First-principles data

r²SCAN-D4//PBE0-D3(BJ) predicts that the gas-phase reaction Rh(MeCp)(cod) + H2 → RhH(cod) + MeCpH (cod: 1,5-cyclooctadiene) (remark: not checked against measurements) has a reaction enthalpy ΔHr at T = 298 K of 206.9 kJ/mol.
transition-state theory on optB88-vdW//r²SCAN+rVV10 gives the reaction Hthd → thd* + H* (by O-H scission; Hthd = 2,2,6,6-tetramethyl-3,5-heptanedione (enol)) on OH-terminated amorphous HfO2 (6.7 OH nm⁻²) (2.39 nm² surface unit cell, gas-phase pressure of 10 Pa) (remark: r2SCAN+rVV10 missed its lab check on sticking probabilities; a lower path may exist; an unconfirmed saddle; one patch of a glass that a learned potential made; other bonds change too; the product can fall back, so it assumes a further step that takes 1 s; with estimated vibrations) a log10 of the net rate per site in s⁻¹ at 150 °C, for this reaction in the absence of competing ones of 0.8, a log10 of the net rate per site in s⁻¹ at 250 °C, for this reaction in the absence of competing ones of 0.6, a log10 of the net rate per site in s⁻¹ at 350 °C, for this reaction in the absence of competing ones of -0.8 and a log10 of the net rate per site in s⁻¹ at 450 °C, for this reaction in the absence of competing ones of -2.8.
transition-state theory on RPBE//r²SCAN+rVV10 gives the etch step (*O)SiF3 + FNO(g) → *ONO + SiF4(g) (FNO breaking the last Si-O back bond; once the site has reacted with 2 HF) on amorphous SiO2 surface with a coverage of 4.1 OH/nm² (scission of the 1.60 Å bond at the Si with starting bonds Si-F 1.56, 1.57, 1.57 Å and Si-O 1.60 Å, in-plane cell area 1.45 nm²) (remark: r2SCAN+rVV10 missed its lab check on barriers; a lower path may exist; one patch of a glass that a learned potential made; one site of one small amorphous model; the products lie above the transition state; the surface is metastable, as it has a lower form) a log10 of the rate of passage through the TS in s⁻¹ per free site from the gas-phase reactant at 1 Torr and 25 °C of -6.9, a log10 of the rate of passage through the TS in s⁻¹ per free site from the gas-phase reactant at 1 Torr and 250 °C of -3.3 and a log10 of the rate of passage through the TS in s⁻¹ per free site from the gas-phase reactant at 1 Torr and 600 °C of -1.2.
r²SCAN+rVV10 gives tetragonal HfO2 (P42/nmc) whose cation sites are 6.25% Y and 3.12% Ce and whose O sites are 1.56% vacant for charge compensation (no applied stress, one SQS realization with cell contents Hf29Y2CeO63) a shortest lattice parameter of the pseudocubic cell of 5.087 Å, an intermediate edge length of the pseudocubic cell of 5.096 Å and a longest pseudocubic lattice parameter of 5.163 Å.
DFT (r2SCAN) predicts that an extra Al atom in amorphous La2Si2O7 (mean over cells' lowest sites) (remark: not checked against measurements; a learned potential made the glass) has a (1+/3+) defect level above the top of the valence band of 3.60 eV.
DFT (r2SCAN) predicts that a freestanding 0.48-nm-thick (111)-oriented thin film of Au [Fm-3m, No. 225] (2-layer slab at 300 K, current in the [10-1] direction) (remark: not checked against measurements) has a ballistic Landauer conductance per width of 6.07 G₀/nm, a specific ballistic conductance Gb/A of 0.987 ×10¹⁵ S/m², an area-normalized ballistic conductance relative to bulk of 1.09 and a CRTA conductivity divided by the bulk value at identical τ of 1.06.
PBE0-D3(BJ)//ωB97X-D3(BJ) gives the gas-phase dissociation TiCl4(SMe2) → TiCl4 + Me2S (remark: not checked against measurements) a BDE(0 K) of 0.57 eV.
HSE06 on r²SCAN geometries gives an O atom (bonded to 3 In and 1 Zn; 3.17 Å from the defect) at interstitial H (charge +1; as a hydroxyl; nearest metals Ga at 2.5 Å, Ga at 2.6 Å, Ga at 2.7 Å, In at 2.8 Å and Zn at 2.8 Å) in amorphous InGaZnO4 (cooled at 270 K/ps) (remark: such values missed their lab check; a learned potential made the glass) a NQCC C_Q for ¹⁷O of -3.81 MHz.